{"compound": "Ir(111), with a quarter layer of O in fcc hollows (2×2)", "system": "I atom (bonded to Ti, and to Ir of the surface) of intact adsorbed TiI4, coverage 0.98 per nm²", "method": "r2SCAN on r2SCAN+rVV10 geometries", "remark": "at best metastable, as a reacted form is lower; a bond of the surface opens", "Bader charge of I (ground state) [e]": -0.22, "Bader charge of I (with the core hole, counting its charge) [e]": 0.11, "adsorbate's gain of Bader electrons with the core hole (which overstates the charge transfer)": 0.80}
{"compound": "adsorbate-free Rh(111) surface", "system": "ordered monolayer of the carboxylic acid C7H5F9O2 (R-COOH → RCOO* + ½ H2, R = 1H,1H,2H,2H-perfluorohexyl)", "method": "rev-vdW-DF2", "remark": "not checked against measurements; a small difference, which magnifies errors", "reaction energy per added molecule (on going from 2.30 to 2.68 per nm², negative if favourable) [eV]": -1.5, "reaction energy per added molecule (on going from 2.68 to 3.22 per nm², negative if favourable) [eV]": -1.2}